Simulation summary

Compound & Symmetry & Case & Theory & Remark & Result & experimental value \\
\hline
Ag$_{3}$Al$_{5}$ & #99 & - & PET-OMat-S (machine-learned potential) & - & minimum optical phonon frequency ω$_{min}$ at the Γ point (imaginary modes negative) 39.52 cm⁻¹ & - \\
MoV & #221 & - & HSE06 & - & calculated electronic band gap 0.00 eV & - \\
AlPd & #221 & on the lattice of PdCu & LDA & - & average DOS within approximately ±0.2 eV of the Fermi level 0.294 states/eV per atom; avg. Fermi velocity v$_{F}$ 10.16 10⁵ m/s; Drude plasma energy ħω_p averaged over directions 8.524 eV; ρ × λ (directional average) 7.485 10⁻¹⁶ Ω m² & - \\
Ca$_{3}$La$_{4}$O$_{9}$ & #155 & - & r2SCAN & - & crystallographic density D$_{x}$ 4.848 g/cc; mean nearest-neighbor separation 2.285 angstrom; a 6.049 angstrom; lattice constant c 26.58 angstrom; average distance from the Ca site to its first coordination shell 2.483 angstrom & - \\
AlPdRhZn & #99 & - & PET-MAD-S 1.6 (machine-learned potential) & - & bulk modulus B$_{0}$ 154 GPa & - \\
Cd$_{2}$K$_{2}$OSe$_{2}$ & #12 & +1.5% biaxial strain in the (010) plane & MS-PBEl & - & calculated min. direct gap 1.610 eV & - \\
In2GaBSb2As2 & Pmm2 & on the lattice of In2GaBSb2P2 & r2SCAN & without LO-TO splitting & maximum zone-center phonon frequency (no LO-TO splitting) 563 cm⁻¹ & - \\
AlBGaInSb$_{4}$ & #82 & - & PET-OMAD-S (machine-learned potential) & - & formation energy 0.09 eV per atom & - \\
Cl$_{4}$SeW & #2 & - & rVV10 & - & calculated electronic band gap 1.24 eV & - \\
Nb2Pd & P4/nmm & at 2 GPa & HSE06 & - & minimum optical phonon frequency ω$_{min}$ at the Γ point (imaginary modes negative) 72.40 cm⁻¹ & - \\
BiAsSe & C2/m & at 2 GPa & rVV10 & - & minimum optical phonon frequency ω$_{min}$ at the Γ point (imaginary modes negative) -43.79 cm⁻¹ & - \\
BiLi$_{3}$Mg$_{2}$O$_{6}$ & #12 & - & PBEsol & - & electron band mass 0.54 m_e & - \\
InAlN2 & R3m & -1.6% biaxial strain in the (10-10) plane & PBEsol+D3 & - & calculated min. direct gap 0.981 eV & Al0.5In0.5N (alloy, wurtzite, P63mc): optical gap 2.56 eV (film, sputtered on sapphire, degenerate n-type 10^20-10^21 cm-3, Burstein-Moss shifted) \\
In2Ga2BNP4 & Cm & - & PBEsol & - & cell volume per atom 18.0 Å^3/atom & - \\
AgFRaS & #129 & - & LDA+SOC & - & calculated min. direct gap 0.987 eV & - \\
AsLaRh & #109 & -2.25% biaxial strain in the (001) plane, other dimensions held & HSE06 & without LO-TO splitting & maximum zone-center phonon frequency (no LO-TO splitting) 265 cm⁻¹ & - \\
BN & Fmm2 & - & B3LYP & - & calculated electronic band gap 5.11 eV & BN (phase not stated): band gap 6.4 eV (300 K, indirect) \\
Al$_{5}$Ru & #140 & on the lattice of CoAl5 & r2SCAN & - & phonon resistivity ρ$_{ph}$ perpendicular to c at T = 300 K 36.74 μΩ-cm; phonon-limited electrical resistivity ρ$_{c}$ at 300 K 37.24 μΩ-cm; electron-phonon coupling constant λ 0.470; electron MFP at 300 K 5.042 nm & - \\
La$_{2}$N$_{3}$Zr & #164 & - & PBEsol & - & average DOS within approximately ±0.2 eV of the Fermi level 0.240 states/eV per atom; G$_{H}$ 95.65 GPa; VRH Young's modulus 241.6 GPa; single-crystal elastic constant C11 268.6 GPa; single-crystal elastic constant C12 92.35 GPa; single-crystal elastic constant C13 122.5 GPa & - \\
NiPdV$_{4}$ & #65 & - & r2SCAN+rVV10 & - & cell volume per atom 12.8 Å^3/atom & - \\
beta-MoSi2 & P6222 & +1.2% biaxial strain in the (10-10) plane & mBJ & doubtful: the gap is so narrow that the bands may be crossed or inverted & calculated electronic band gap 0.11 eV & - \\
Y2CuAl & Fm-3m & - & HISS & - & cell volume per atom 23.0 Å^3/atom & - \\
CHf$_{2}$N$_{3}$Ta$_{2}$ & #65 & on the lattice of Hf2Zr2CN3 & r2SCAN+SOC & - & average DOS within approximately ±0.2 eV of the Fermi level 0.283 states/eV per atom & - \\
AuInRhY & #47 & - & HSE06 & - & minimum optical phonon frequency ω$_{min}$ at the Γ point (imaginary modes negative) 43.69 cm⁻¹ & - \\
Cu$_2$TlBSe$_4$ & I$\bar{4}$ & - & SG4 & without LO-TO splitting & maximum zone-center phonon frequency (no LO-TO splitting) 529 cm⁻¹ & - \\
SSc$_{4}$SeTe$_{4}$ & #6 & - & LAK & doubtful & electron band mass 0.60 m_e & - \\
CIN & #160 & at 2 GPa & LDA & - & cell volume per atom 20.0 Å^3/atom & - \\
fergusonite LaNbO$_{4}$ & #15 & - & r2SCAN & - & minimum optical phonon frequency ω$_{min}$ at the Γ point (imaginary modes negative) 92.36 cm⁻¹; relative permittivity ε$_{r}$ (electronic contribution, averaged over directions) 4.412; polarization-averaged long-wavelength refractive index 2.101 & refractive index 2.077 (fergusonite, single crystal, least principal value) \\
L10 PtV & - & - & PBEsol & without LO-TO splitting & maximum zone-center phonon frequency (no LO-TO splitting) 229 cm⁻¹ & - \\
Sn2Ge2Se3Te & Pm & - & rVV10 & - & electron band mass 0.30 m_e & - \\
CSc$_{2}$SiTi & #123 & - & r2SCAN & - & average DOS within approximately ±0.2 eV of the Fermi level 0.630 states/eV per atom & - \\
ordered PbSe$_{0.8}$Te$_{0.2}$ & #160 & - & HSE06 & - & electron band mass 0.62 m_e & - \\